Simulation summary

| formula | space group | case | functional | remark | result |
|---|---|---|---|---|---|
| gas-phase dissociative ionization e⁻ + CrO2(OEt)2 → CrO(OEt)2⁺ + O + 2 e⁻ | - | - | ωB97M-V//ωB97X-D3(BJ) | not checked against measurements; the double hybrid and the other functionals disagree | thermochemical threshold at 0 K 12.38 eV |
| elementary step Ru(acac)3* → Ru(acac)2* + acac* on Ru(10-15) with 1.2 acac nm⁻² preadsorbed | - | 1.69 nm² cell, acac: acetylacetonate | harmonic transition-state theory on RPBE//rev-vdW-DF2 | the barrier may be far too high, as the path may not begin at the reactant's lowest pose; may be too fast, as any rise to the separated fragments isn't counted; the reactant is unbound in this method, so this means little | 200 °C forward rate constant, log10(k/s⁻¹) 13.0; 300 °C forward rate constant, log10(k/s⁻¹) 13.1; 400 °C forward rate constant, log10(k/s⁻¹) 13.1 |
| substitutional F on the O site in amorphous In-Zn-O (In:Zn = 1:1) | - | O site with d(O–Zn) = 1.97 Å and d(O–In) = 2.17, 2.17, 2.22 Å in the defect-free cell | HSE06 | a learned potential made the glass; not checked against measurements; one site in one model | reaction energy for filling the oxygen vacancy with ½F2 (charge state +2 → +1, Fermi level at the CBM, negative if favorable) -4.89 eV |
| clean a-Al2O3 surface | - | etch step COF2(g) → COF (on 1 Al and 1 O) + F (on 1 Al), with the surface's O-Al parted (COF2 breaking its C-F bond), 1.11 nm² surface cell | RPBE//r²SCAN+rVV10 | not checked against measurements; one patch of a glass that a learned potential made; the path starts from an adduct; the saddle covers only a later part of the step | activation energy from the adsorbed state 0.02 eV; ΔE‡ measured from the separated reactants -0.78 eV |
| V_O near the a-HfO2/a-Al2O3 interface | - | 5.0 angstroms inside the Al2O3 (amorphous) from interface 1 | r²SCAN | one site in one model; a metastable level in HSE06; the defect moves or rebonds away from this site; includes a wider rearrangement of the stack; an unsure charge correction; a lower structure may be missing; the same calculation in HSE06 missed its lab check | Fermi level above the amorphous HfO2 VBM at which charge states +2 and +1 have equal formation energy 3.83 eV |
| zinc-blende ZnSe | F-43m | Ti on Zn's site, net spin 0 μB at charge +2 and 1 μB at charge +1 | HSE06 | from an extrapolated curve; such barriers missed their lab check, and real ones can be far lower | E_b,n (classical, CC diagram, q = +2 before capture) 1.85 eV |
| wurtzite AlN | - | pair made of a substitutional gallium impurity at the aluminum site and a native nitrogen interstitial, charge +1, spin 1, about Cs symmetry, nucleus: N with 1 N at 1.27 Å and 2 Al at 1.88 Å, part of the defect, 1.27 Å from the atom with the most spin | HSE06 | - | N_p↑ − N_p↓ in the atom's PAW sphere 0.536 electrons |
| pristine cobalt (0001) substrate | - | surface Co atom (bonded to 9 Co, and to 2 C and Co of the adsorbate; 0.2 Å above the adsorbate-free surface's top heavy atom; one of 2 alike) beside intact adsorbed CoCp2, surface concentration Γ = 1.19 nm⁻² | PBEsol ΔSCF on r²SCAN+rVV10 geometries | its lab check passed, but had no case like this; partly dissociated, with a bond stretched by over 18%; at best metastable, as a reacted form is lower; about the mean of a spin-split line | cobalt 2p3/2 core-electron binding energy shift (ΔCEBE) from the same level in the substrate -0.15 eV |
| triply charged cation [Ni(NH3)2(H2O)4]³⁺ in water | - | octahedral, spin multiplicity 2 | B3LYP-D4/C-PCM with no outer waters | - | O–H bond length for the most positively charged H 0.976 Å; zero-point energy 482.8 kJ mol⁻¹; CN_Ni 6 |
| gas-phase oxidative addition IrCp + H2O → IrHCp(OH) | - | - | ωB97X-D3(BJ) | - | O–H distance in the product (broken bond) 2.43 Å; Mayer bond order of the broken O-H bond in the product 0.00; product Ir-O bond length (bond formed by the reaction) 1.92 Å; Mayer bond order of the new Ir-O bond in the product 1.01; product Ir-H bond length (bond formed by the reaction) 1.60 Å; Mayer bond order of the new Ir-H bond in the product 0.95 |
| rearranged form of amorphous HfO2 with F, then modified (O replaced by 2 F: 3.3 per nm²) | - | recoil ejection of HfF5 from the surface, kick along the outward normal to the group HfF5 as a whole with ligands that it shared with its neighbours, which has 1 Hf-O, 1 Hf-F and 4 F-Hf bonds to the surface and whose Hf lies 2.21 Å below the highest atom, 1.19 nm² cell at 0 K, one trajectory after a recoil of 15.99 eV | r²SCAN molecular dynamics | may be off, as the trajectory didn't conserve energy well; a learned potential made the glass | E_kin,⊥(HfF5) at t = 15.97 fs 13.87 eV; E_kin,⊥(HfF5) at t = 32.35 fs 11.22 eV; E_kin,⊥(HfF5) at t = 53.14 fs 9.10 eV; E_kin,⊥(HfF5) at t = 72.81 fs 7.80 eV; E_kin,⊥(HfF5) at t = 93.38 fs 6.91 eV; E_kin,⊥(HfF5) at t = 117.95 fs 6.22 eV |
| HfSiO4 | I4_1/amd, no. 141 | pair made of a substitutional fluorine impurity at the oxygen site and a substitutional titanium impurity at the hafnium site, charge -1, spin 1, about Cs symmetry, nucleus: Si with 4 O at 1.61 to 1.64 Å, 3.61 Å from the atom with the most spin | DD-PBE0 on HSE06 geometries | - | integrated spin magnetization in the atom's Voronoi volume 0.002 electrons |
| ZrSiO4 | I41/amd | La on Zr's site next to Y on Zr's site, in its lowest form at each charge | HSE06 | not checked against measurements | (+1/0) level relative to the valence band maximum 0.25 eV; dε(+1/0)/dP, referenced to the VBM -3 meV/GPa; rate of change with pressure of E_C − E_T for the (+1/0) level 30 meV/GPa |
| HI adsorbed on Rh(111) precovered with 1.9 (Cp) per nm² | - | 1.57 nm² cell | r²SCAN+rVV10//rev-vdW-DF2 | the same calculation in rev-vdW-DF2 missed its lab check on clean surfaces; the slab's lower magnetic state isn't used | adsorption energy, with more negative values meaning stronger binding -0.75 eV |
| [Ni(C5H7O2)2(H2O)2](aq) | - | octahedral, triplet, ligand bound by 4 carbonyl O; ligand, in any protonation state: acetylacetonate | ωB97M-V/SMD//B3LYP-D4 with no outer waters | - | IAO partial charge of Ni 1.36 e; mean intrinsic atomic orbital charge per acetylacetonate ligand -0.76 e; average net charge per water ligand from IAO population analysis 0.07 e; intrinsic atomic orbital (IAO) charge of the most positive hydrogen 0.426 e; spin population on Ni 1.75 |
| single Mn adatom on α-cristobalite SiO2(101) with 4.9 F per nm² | - | unreacted on the surface | PBEsol | the same calculation in r2SCAN+rVV10 missed its lab check | adsorption energy relative to the isolated gas-phase atom (positive = exothermic) 0.06 eV |
| aqueous Si–N cleavage of the SiF3-NHSi(OH)3 cluster model of SiN_x with water as the reactant and H3PO4 as the promoter | - | 3 additional explicit water molecules, 1 M etchant, associative mechanism | PBE0-D3(BJ)/SMD//B3LYP-D4 | this method missed its lab check; the change with temperature is unreliable; ωB97M-V's Si-N barriers are far below those from measured etch rates | log10 of the reaction rate per bond in 1/s from the Eyring equation at 80 °C with 1 M etchant 4.5; log10 of the reaction rate per bond in 1/s from the Eyring equation at 160 °C with 1 M etchant 5.9 |
| diffusion of the pair of substitutional Ru and a vacancy on Ti sites along the (011) twin boundary in C54 TiSi2 | - | axes ordered a < b < c | PBEsol | not checked against measurements | energy change on moving the defect from bulk TiSi2 to the boundary (negative if energetically favourable) -0.28 eV |
| bond scission step SiH3Cl* → SiH2Cl* + H* on the Ni/Si-terminated (111) facet of NiSi at an initial coverage of 6.9 Cl* per nm² | - | surface cell area 1.16 nm² | harmonic transition-state theory on rev-vdW-DF2 | this method missed its lab check on clean surfaces' barriers; the layer rearranges into a higher form than its reference, and a lower one may exist | base-10 logarithm of the per-site reverse rate constant in s⁻¹ at 300 °C and unit coverages 8.1 |
| orthorhombic Hf0.5Zr0.5O2 between W(001) electrodes | - | W atom (bonded to 1 H at 1.85 Å and 10 W at 2.70 to 3.24 Å; bonded to the added H; 3.1 Å into the electrode from the electrode's outer plane that the polarization points towards) at interstitial H (3.0 Å into the electrode from the electrode's outer plane that the polarization points towards) in a stack | PBEsol ΔSCF on r²SCAN geometries | atoms' shifts narrowly missed their lab check; one small model of the interface | Fermi-level-referenced W 4f7/2 binding energy (calibrated with one measured line) 31.11 eV; shift in the tungsten 4f binding energy from its average in the interior of the electrode in the structure without the defect 0.07 eV; W 4f initial-state shift with respect to the average binding energy in the electrode interior of the defect-free stack 0.10 eV; W 4f BE shift due to core-hole screening, relative to the mean line inside the electrode with the defect absent -0.03 eV |
| interstitial O in amorphous InGaZnO4 of low density (5.53 g/cm³) | - | at a site where it rests at charge 0 as a peroxide ion, with O bonded to Zn at 1.96 Å, In at 2.13 Å, and O bonded to In at 2.18 Å, In at 2.24 Å, In at 2.33 Å, Fermi level at the conduction band minimum, against ½O2 | DD-PBE0 | a learned potential made the glass; not checked against measurements, and a related check on crystals missed; one site in one model; includes a lasting rearrangement of the glass | E^f (q = -2) -2.25 eV |
| m-ZrO2 | - | pair made of a substitutional silicon impurity at the zirconium site and a substitutional silicon impurity at the zirconium site, charge 0, atom: Si with 6 O at 1.76 to 1.88 Å, part of the defect | HSE06 ΔSCF on r²SCAN geometries | such values missed their lab check; the frozen core may make Si's shifts 10 to 20% too large | ΔE_B(Si 2p) relative to Si_Zr (q = 0) 0.16 eV |
| gallium zinc oxide (amorphous, 2 Ga per 1 Zn) | - | O atom (bonded to 1 Ga and 2 Zn; 3.47 Å from the defect) at interstitial H (charge -1; as H on metal; nearest metals Ga at 1.6 Å, Ga at 3.3 Å, Ga at 3.4 Å, Ga at 3.5 Å and Ga at 3.5 Å) | LAK on r²SCAN geometries | such values missed their lab check; a learned potential made the glass; usually not the lowest form at this charge | C_Q (e²qQ/h) of ¹⁷O 4.91 MHz |
| amorphous In-Ga-Zn oxide (In:Ga:Zn = 1:4:1) | - | In atom (neighbours O at 2.04, 2.09, 2.18, 2.19 and 2.33 Å; nearest metal Zn at 3.15 Å; 2.38 Å from the defect) at an O vacancy (charge +2; the missing O was bonded to 1 In, 1 Ga and 1 Zn; nearest metals Zn at 2.2 Å, In at 2.4 Å, Ga at 2.7 Å, Ga at 3.2 Å and Ga at 3.8 Å) | HSE06 ΔSCF on r²SCAN geometries | not checked against measurements; a learned potential made the glass; without the cell's charged background, about 0.2 eV higher per unit of positive charge | In 3d core-level shift (CLS) from the mean In binding energy in the pristine film 0.78 eV |